Calculated properties

elementary step PFO* + * → PF* + O* on Rh(111); harmonic transition-state theory on r²SCAN+rVV10//rev-vdW-DF2 (remark: the same calculation in rev-vdW-DF2 missed its lab check on barriers; the slab's lower magnetic state isn't used); log10 of the forward rate constant in s⁻¹ (200 °C) -1.8; log10 of the forward rate constant in s⁻¹ (300 °C) 0.7; log10 of the forward rate constant in s⁻¹ (400 °C) 2.6; log10 of the backward rate constant in s⁻¹ (300 °C, per site at unit coverages) 1.1
Mg-doped zinc-blende ZnO (8.33% of cations replaced), zero pressure, one Zn44Mg4O48 SQS; DFT (LDA) (remark: not checked against measurements); energy relative to the wurtzite phase 15.4 meV per formula unit
Si (silicon), B–Sn complex (B_{Si}–Sn_{Si}), charge -1, C3v symmetry, local vibrational mode: the highest of 2, 2-fold degenerate; HSE06 at r²SCAN's lattice; harmonic wavenumber (64-site cell, one k-point) 662 cm-1
elementary step HCHO* + * → CH2* + O* on Mo(110); rev-vdW-DF2; C-O distance in the transition state (breaking bond) 1.90 Å; magnitude of the transition state's imaginary frequency (rigid slab) 490 cm-1; net Bader charge on the adsorbate in the transition state -1.26 e; zero-point correction to the forward barrier -0.07 eV
polar dissociation of an isolated CH2NH2 molecule to NH2CH⁺ and H⁻ by electron impact, parent molecule: aminomethyl radical; r²SCAN-D4//ωB97X-D3(BJ) (remark: not checked against measurements); thermochemical threshold energy at 0 K 10.60 eV
amorphous In-Zn oxide (In:Zn = 1:3), O atom (bonded to 2 In and 2 Zn at 1.97 to 2.25 Å), defect-free, quenched sample 2; r²SCAN with semicore states (remark: such values missed their lab check; a learned potential made the glass); quadrupole coupling C_Q of ¹⁷O 1.99 MHz
the reaction Ru(C2H5)Cl(CO)3* → RuCl(CO)3* + C2H5* on Al-terminated RuAl(100); optB88-vdW//rev-vdW-DF2 (remark: this method puts whole depositions too far uphill); reaction energy (each species adsorbed separately) -0.74 eV
ferroelectric orthorhombic hafnium oxide, Pb-on-Hf substitution; DD-RSH-CAM (remark: spin-orbit coupling matters here, and is left out); transition level above valence band (0/-2) 3.87 eV; transition level below conduction band (0/-2) 3.24 eV